DFT results

When Mg vacancy in MgTeO4 (P2/c) is calculated with r2SCAN with HSE06 band edges (remark: further charges may be stable), the unpaired electron number in the q = 0 state is 2.
When an O<sub>i</sub> center in In<sub>6</sub>MoO<sub>12</sub> (No. 148) is calculated with r2SCAN with HSE06 band edges, the unpaired electron number in the q = +4 state is 2 and the unpaired electron number in the q = +2 state is 0.00.
When a Va<sub>V</sub> center in scheelite-type YVO<sub>4</sub> is calculated with r2SCAN with HSE06 band edges, the unpaired electron number in the q = +3 state is 2.
We ran r2SCAN with HSE06 band edges on a v<sub>Sr</sub> center in Sr<sub>5</sub>Ti<sub>2</sub>N<sub>6</sub> (No. 15) (site (0.04, 0.24, 0.0), multiplicity 8, Wyckoff letter f) and found that its unpaired electron number in the q = +1 state is 1, its unpaired electron number in the q = 0 state is 0.00 and its unpaired electron number in the q = -2 state is 0.00.
When a v<sub>Ca</sub> center in Ca<sub>3</sub>WO<sub>6</sub> (No. 148) is calculated with r2SCAN with HSE06 band edges, the unpaired electron number in the q = +3 state is 1, the unpaired electron number in the q = +2 state is 0.00, the unpaired electron number in the q = +1 state is 1, the unpaired electron number in the q = 0 state is 0.00, the unpaired electron number in the q = -1 state is 1 and the unpaired electron number in the q = -2 state is 0.00.
When a v<sub>H</sub> center in kieserite (MgSO<sub>4</sub>·H<sub>2</sub>O) is calculated with r2SCAN with HSE06 band edges, the unpaired electron number in the q = +1 state is 0.00.
We ran r2SCAN with HSE06 band edges on a v<sub>Sn</sub> center in SrSnO<sub>3</sub> (No. 74) (remark: The perfect crystal gains by a distortion that a defect or a carrier set off in another calculation, so it is probably unstable at 0 K, and these numbers are for the undistorted form) and found that its unpaired electron number in the q = +4 state is 2, its unpaired electron number in the q = +3 state is 1, its unpaired electron number in the q = +1 state is 1, its unpaired electron number in the q = 0 state is 0.00, its unpaired electron number in the q = -3 state is 1 and its unpaired electron number in the q = -4 state is 0.00.
When interstitial Zr in Mg4ZrN4 (P-1) is calculated with r2SCAN with HSE06 band edges (remark: further charges may be stable), the unpaired electron number in the q = +4 state is 0.00, the unpaired electron number in the q = +3 state is 1 and the unpaired electron number in the q = +2 state is 0.00.
We ran r2SCAN with HSE06 band edges on a Va<sub>N</sub> center in Zn<sub>2</sub>VN<sub>3</sub> (No. 36) (Wyckoff position 8b at (0.15, 0.18, 0.39)) and found that its unpaired electron number in the q = -1 state is 2.
We ran r2SCAN with HSE06 band edges on a v<sub>Y</sub> center in spinel Y<sub>2</sub>MgS<sub>4</sub> (No. 227) (remark: further charges may be stable) and found that its unpaired electron number in the q = +3 state is 0.00 and its unpaired electron number in the q = +1 state is 0.00.
We ran r2SCAN with HSE06 band edges on a Nb<sub>Zr</sub> center in reidite (ZrSiO<sub>4</sub>) and found that its unpaired electron number in the q = -1 state is 2.
We ran r2SCAN with HSE06 band edges on a Va<sub>V</sub> center in BaZn<sub>3</sub>V<sub>2</sub>O<sub>8</sub>(OH)<sub>2</sub> (No. 166) (remark: By its imaginary polar vibration the perfect crystal would distort at 0 K, and these numbers are for the undistorted form) and found that its unpaired electron number in the q = +3 state is 2.
When a v<sub>Zr</sub> center in monoclinic ZrO<sub>2</sub> (No. 14) is calculated with r2SCAN with HSE06 band edges, the unpaired electron number in the q = +4 state is 2.